Task: estimate the PBEsol at r2SCAN's lattice result for Cl on C's site next to interstitial O in 4H-SiC in P63mc (4H polytype, charge 0, Cs symmetry).
Answer: average distance between the defect O atom and 2 neighboring Si atoms 1.705 Å